compound; case; theory; surface preparation energy (distortion to the adsorption geometry) [eV]; adsorbate strain energy (distortion/interaction analysis) [eV]; ΔE_int of the deformed adsorbate and slab [eV]; nonlocal dispersion component of E_ads [eV]
Ti(OiPr)4 adsorbed on bare Al(111); coverage 0.69 per nm², intact; r2SCAN+rVV10; 0.38; 2.23; -4.41; -0.92